{"compound": "VTa3Hf2C4", "space_group": "#5", "method": "PET-MAD-S 1.6 (machine-learned potential)", "bulk modulus B [GPa]": 207}
{"compound": "HgCdMgSe3", "space_group": "#8", "method": "r²SCAN", "bulk modulus B [GPa]": 50}
{"compound": "AlInHf4", "space_group": "#187", "method": "HSE12", "bulk modulus B [GPa]": 117}
{"compound": "Zr2HfS4Se2", "space_group": "#164", "method": "optB88-vdW", "bulk modulus B [GPa]": 39}
{"compound": "Sc4Se5S", "space_group": "#43", "method": "PET-MAD-S 1.6 (machine-learned potential)", "bulk modulus B [GPa]": 50}
{"compound": "TiHf3C2Si2", "space_group": "#156", "method": "GGA-PBEsol", "bulk modulus B [GPa]": 172}
{"compound": "Nb8AsP7", "space_group": "#35", "method": "GGA-PBEsol", "bulk modulus B [GPa]": 200}
{"compound": "Hg2Li2TeSe", "space_group": "#12", "method": "GGA-PBEsol", "bulk modulus B [GPa]": 20}
{"compound": "MnCo2In", "space_group": "Fm-3m", "method": "PET-OMat-S (machine-learned potential)", "bulk modulus B [GPa]": 142}
{"compound": "SnKSe3", "space_group": "#2", "method": "GGA-PBEsol", "bulk modulus B [GPa]": 17}
{"compound": "ScLu3C2F4", "space_group": "#8", "method": "rVV10", "bulk modulus B [GPa]": 59}
{"compound": "Zn3Cu2La", "space_group": "#191", "method": "SevenNet-l3i5 (machine-learned potential)", "bulk modulus B [GPa]": 78}
{"compound": "potassium peroxydicarbonate (KCO3)", "space_group": "#167", "method": "GGA-PBEsol", "bulk modulus B [GPa]": 17}
{"compound": "Ir6Hf3InMg2", "space_group": "#71", "method": "PET-OMat-S (machine-learned potential)", "bulk modulus B [GPa]": 186}
{"compound": "PtTa5", "space_group": "#65", "method": "GGA-PBEsol", "bulk modulus B [GPa]": 229}
{"compound": "Ti4CN3", "space_group": "#47", "method": "r²SCAN", "bulk modulus B [GPa]": 287}
{"compound": "Ga6NP5", "space_group": "#25", "method": "GGA-PBEsol", "bulk modulus B [GPa]": 93}
{"compound": "ZnCd5Se4Te2", "space_group": "#156", "method": "Stillinger-Weber (force field)", "bulk modulus B [GPa]": 50}
{"compound": "NiRh2YB", "space_group": "#123", "method": "HSE", "bulk modulus B [GPa]": 188}
{"compound": "Sc4Sb2AsTe", "space_group": "Cmmm", "method": "PET-OMat-S (machine-learned potential)", "bulk modulus B [GPa]": 68}
{"compound": "Ba2Mg2Se3S", "space_group": "Pmm2", "method": "GGA-PBEsol", "bulk modulus B [GPa]": 47}
{"compound": "AuLaSb", "space_group": "#156", "method": "PET-MAD-S 1.6 (machine-learned potential)", "bulk modulus B [GPa]": 59}
{"compound": "PtRh2Mo3", "space_group": "#123", "method": "GGA-PBEsol", "bulk modulus B [GPa]": 300}
{"compound": "SrCaPd2Au8", "space_group": "Imm2", "method": "GGA-PBEsol", "bulk modulus B [GPa]": 122}